DFT results

gas-phase dissociative ionization e⁻ + NbCl5(py) → NbCl5⁺ + pyridine + 2 e⁻, py: pyridine
functional: B2GP-PLYP-D3(BJ)//ωB97X-D3(BJ)
remark: not checked against measurements
0 K thermochemical threshold energy: 11.41 eV

gas-phase ion-pair formation e⁻ + As(SMe)3 → As(SMe)2⁺ + SMe⁻ + e⁻
functional: r2SCAN-D4//ωB97X-D3(BJ)
remark: not checked against measurements
0 K thermochemical threshold energy: 7.39 eV